First-principles data

When RhTa in P4/nmm, #129 is calculated with r²SCAN, the density of states within about 0.4 eV of the Fermi energy is 0.821 states/eV per atom.
We ran HSE06 on SnGe5C2 in Cm, #8 and found that its density of states within about 0.4 eV of the Fermi energy is 0.019 states/eV per atom.
We ran HSE03 on Zn3MgSr4 in Pmm2, #25 and found that its density of states within about 0.4 eV of the Fermi energy is 0.809 states/eV per atom.
We ran mTASK on Ag3AsSe4 in P-43m and found that its density of states within about 0.4 eV of the Fermi energy is 0.303 states/eV per atom.
We ran rMS-RPBEl on the Br_Te defect (site 3 of 3) in ZrTe3 (zirconium tritelluride) in P2_1/m, #11 (site fraction 1/24) (remark: doubtful) and found that its density of states within about 0.4 eV of the Fermi energy is 0.262 states/eV per atom.
We ran r2SCAN+D3(BJ) on alpha-tin and found that its density of states within about 0.4 eV of the Fermi energy is 0.056 states/eV per atom.
When the Pt_Co defect (10-fold site) in Ni2Co2GeSi3 in Pm, #6 (site fraction 1/8) is calculated with PBEsol, the density of states within about 0.4 eV of the Fermi energy is 0.340 states/eV per atom.
When WHf11O3 in P1, #1 (short dopant–dopant distance) is calculated with r²SCAN (remark: doubtful: the cells may differ in a second way, such as a distortion that only some of them made, so their differences needn't come from the stated change), the density of states within about 0.4 eV of the Fermi energy is 0.593 states/eV per atom.
We ran r2SCAN+rVV10 on a neutral La vacancy in BaLaMn2S5 in P4/mmm (36-atom cell) (remark: not the ground state) and found that its density of states within about 0.4 eV of the Fermi energy is 0.262 states/eV per atom, its spin polarization around the Fermi energy is 72.97 %, its total magnetization of the cell is 33.12 μ_B and its maximum atom-resolved spin moment is 3.891 μ_B.
When Pd7Ti in C2/m, #12 is calculated with HSE06, the density of states within about 0.4 eV of the Fermi energy is 0.527 states/eV per atom.
We ran PBEsol on a neutral Sr vacancy in SrNiO3 in Pm-3m (40-atom cell) (remark: doubtful) and found that its density of states within about 0.4 eV of the Fermi energy is 1.021 states/eV per atom, its spin polarization around the Fermi energy is -31.30 %, its total magnetization of the cell is 6.837 μ_B and its maximum atom-resolved spin moment is 0.285 μ_B.
When the Pb_Zr defect in 1T-zirconium ditelluride (doped with 5.56% lead) is calculated with LDA, the density of states within about 0.4 eV of the Fermi energy is 0.339 states/eV per atom.
When W3Ta2NbPt6 in C2/m is calculated with r²SCAN, the density of states within about 0.4 eV of the Fermi energy is 0.623 states/eV per atom and the enthalpy of mixing ΔH_mix from the Cmmm end members WNbPt2 and WTaPt2 is -0.631 meV atom⁻¹.
When Ni2NbTe2Se in P2_1/m, #11 is calculated with HSE03+SOC, the density of states within about 0.4 eV of the Fermi energy is 0.346 states/eV per atom.
When the La_Y defect in ZnPd4Sc2Y in R-3m, #166 (site fraction 1/4) is calculated with r2SCAN+SOC, the density of states within about 0.4 eV of the Fermi energy is 0.588 states/eV per atom.
When Ni3IrSi4 in R3, #146 is calculated with PBEsol, the density of states within about 0.4 eV of the Fermi energy is 0.299 states/eV per atom.
We ran PBEsol on Al3CuTi2 in R-3m, #166 and found that its density of states within about 0.4 eV of the Fermi energy is 0.869 states/eV per atom.
We ran r2SCAN+SOC on the Au_Ta defect in D022 tantalum trialuminide (site fraction 1/9) and found that its density of states within about 0.4 eV of the Fermi energy is 0.208 states/eV per atom.
We ran BEEF-vdW on the neutral v_Ag defect (site 1 of 3) in Ag12Ba in C2/m, #12 (26-atom host supercell) and found that its density of states within about 0.4 eV of the Fermi energy is 0.285 states/eV per atom.
When the Hf_Ca defect in Co5Ca in P6/mmm, #191 (site fraction 1/6) is calculated with r²SCAN, the density of states within about 0.4 eV of the Fermi energy is 0.848 states/eV per atom, the spin polarization around the Fermi energy is -69.10 %, the total magnetization of the cell is 51.06 μ_B and the maximum atom-resolved spin moment is 1.939 μ_B.
When Al6Ni4CoRh in Pmm2, #25 is calculated with HSEsol, the density of states within about 0.4 eV of the Fermi energy is 0.233 states/eV per atom, the spin polarization around the Fermi energy is 1.95 % and the maximum atom-resolved spin moment is 1.411 μ_B.
We ran r²SCAN on the Ba_La defect in CoIr3La2Si4 in P-4m2, #115 (site fraction 1/6) and found that its density of states within about 0.4 eV of the Fermi energy is 0.464 states/eV per atom.
We ran PBEsol on the Si_Ir defect in A15 IrNb3 (site fraction 1/8) and found that its density of states within about 0.4 eV of the Fermi energy is 0.755 states/eV per atom.
We ran PBEsol on the Ga_Sn defect in SnIn3 in P4/mmm, #123 (site fraction 1/8) (remark: doubtful) and found that its density of states within about 0.4 eV of the Fermi energy is 0.458 states/eV per atom.
When the neutral v_Bi defect in Bi3Se3O in P6_3/m, #176 (28-atom host supercell) is calculated with PBEsol (remark: doubtful), the density of states within about 0.4 eV of the Fermi energy is 0.171 states/eV per atom.
We ran MS-PBEl on GaInSb2 in C222, #21 and found that its density of states within about 0.4 eV of the Fermi energy is 0.424 states/eV per atom.
When the neutral v_Cu defect (site 2 of 2) in Al2CuYb in C2/m, #12 (36-atom host supercell) is calculated with HISS, the density of states within about 0.4 eV of the Fermi energy is 0.333 states/eV per atom.
When Pb substituting for W in WGe2 in I4/mmm (20% Pb) is calculated with HISS, the density of states within about 0.4 eV of the Fermi energy is 0.288 states/eV per atom.
When the neutral v_In defect in In2Cu9Zr in R-3m, #166 (36-atom host supercell) is calculated with r²SCAN, the density of states within about 0.4 eV of the Fermi energy is 0.438 states/eV per atom.
We ran r2SCAN+D3(BJ)-ATM on the neutral Ca_Pd defect in SnPd6Ca2 in P-3, #147 (27-atom host supercell) and found that its density of states within about 0.4 eV of the Fermi energy is 0.379 states/eV per atom.
When the neutral v_Al defect in AlMgCa in C2/m, #12 (36-atom host supercell) is calculated with vdW-DF-C09, the density of states within about 0.4 eV of the Fermi energy is 0.574 states/eV per atom.
We ran HSE06 on In7Mg in Fm-3m, #225 (remark: doubtful) and found that its density of states within about 0.4 eV of the Fermi energy is 0.478 states/eV per atom.